Simulation summary

## amorphous InGaZnO4 (cooled at 3 K/ps), O atom (bonded to 2 In, 1 Ga and 1 Zn; 3.14 Å from the defect) at an O vacancy holding one H (charge +1; as H on metal; the missing O was bonded to 3 In; nearest metals In at 1.9 Å, In at 2.2 Å, In at 2.3 Å, Ga at 2.9 Å and Ga at 3.5 Å)
r2SCAN results
remark: not checked against measurements; a learned potential made the glass; without the cell's charged background, about 0.2 eV higher per unit of positive charge; with the core hole its sign may differ
O 1s XPS binding energy shift (initial-state approximation) referenced to the mean of all O sites in the defect-free film: 0.30 eV
O 1s BE shift (initial state only, same atom, defective minus pristine): 0.08 eV